compound; space group; theory; remark; result
PdU₂S₄; Fdd2; r2SCAN shifted to the HSE06 gap; -; "refractive index at 589 nm (along a) 3.08; refractive index at 589 nm (along b) 3.50; refractive index at 589 nm (along c) 3.57"
Fr2NbSCl5; I4mm; r2SCAN+rVV10; -; "bulk over shear modulus 2.12; longitudinal sound speed 2.36 km/s; transverse sound speed 1.27 km/s; mean sound speed 1.42 km/s; Debye temperature 134 K; minimum lattice thermal conductivity 0.28 W/(m K)"
C₅H₁₄N₂O₇Se₂V; P2₁; r2SCAN+rVV10 shifted to the HSE06 gap; -; "onset of direct absorption at 1 per μm 4.31 eV; computed onset above band gap 0.28 eV; onset of direct absorption at 10 per μm 6.44 eV; direct absorption at 589 nm 0.00 per μm; efficiency of an ideal solar cell 0.5 μm thick by direct absorption 0.0 %"
Cs2MoO2S2; P21/c; r2SCAN+rVV10 shifted to the HSE06 gap; -; "onset of direct absorption at 1 per μm 3.48 eV; computed onset above band gap 0.14 eV; onset of direct absorption at 10 per μm 3.54 eV; direct absorption at 589 nm 0.00 per μm; efficiency of an ideal solar cell 0.5 μm thick by direct absorption 1.4 %"
TlTbIn₂Cl₆; R3; r2SCAN+rVV10 shifted to the HSE06 gap; 4f levels left out; "onset of direct absorption at 1 per μm 3.89 eV; computed onset above band gap 0.12 eV; onset of direct absorption at 10 per μm 3.94 eV; direct absorption at 589 nm 0.00 per μm; efficiency of an ideal solar cell 0.5 μm thick by direct absorption 0.1 %"
Y₂NiRh; P2₁/m; r2SCAN; metallic, and in good metals electrons carry most of the heat; "bulk over shear modulus 3.01; longitudinal sound speed 4.36 km/s; transverse sound speed 2.09 km/s; mean sound speed 2.35 km/s; Debye temperature 255 K; minimum lattice thermal conductivity 0.63 W/(m K)"
Nb2VIr9; P4/mmm; r2SCAN; -; "permittivity at 633 nm (ε1) 9.3; permittivity at 633 nm (ε2) 48"
Ba₂RuO₂Se₂; C2/m; r2SCAN shifted to the HSE06 gap; -; "refractive index at 589 nm (at 20° from a) 2.66; refractive index at 589 nm (at 11° from c) 3.24; refractive index at 589 nm (along b) 3.52"